Computed values

A surface Hf atom (bonded to 5 O, and to O of the adsorbate; 1.9 Å below the adsorbate-free surface's top heavy atom) beside reacted EtOH (split into C2H5O (on Hf) and H (on O)) on bare a-HfO2 (surface coverage 0.84 nm⁻²) was studied in PBEsol ΔSCF on r2SCAN+rVV10 geometries (remark: its lab check passed, but had no case like this; one small patch, and a learned potential made the glass; other products may be lower; less sure for a transition metal in a compound), where its Hf 4f7/2 binding energy shift relative to the substrate peak equals -0.19 eV.